Computed values

With r²SCAN, we obtain for the (101) face of orthorhombic SrTi2O5 (#65) a specific surface energy of 0.9 J/m².

Calculations on the (11-20) face of rhombohedral Hf2Zr2Os2PdPtSb4 (#160) with r²SCAN yield a specific surface energy of 1.7 J/m².

Calculations on the (10-1) face of monoclinic titanium dicarbide (TiC2) (#15) with r²SCAN yield a specific surface energy of 0.6 J/m².

With r2SCAN+rVV10, we obtain for the (20-21) face of hexagonal BaPt3Zn2 (#191) a specific surface energy of 1.4 J/m².

Calculations on the (100) face of orthorhombic YReB2 (#62) with r²SCAN yield a specific surface energy of 2.6 J/m².

Calculations on the (100) face of tetragonal PaAu2Sn (#139) with r²SCAN yield a specific surface energy of 0.9 J/m².

Experimentally, Cu0.6Au0.4 (alloy) has a mean surface energy of 0.93 J/m² (1123 K). With r2SCAN+rVV10, we obtain for the (105) face of tetragonal Cu3Au2 (#139) a specific surface energy of 1.6 J/m².

Calculations on the (110) face of tetragonal Ag2InAlTe4 (#82) with r2SCAN+rVV10 (remark: perhaps lowered by a distortion) yield a specific surface energy of 0.6 J/m².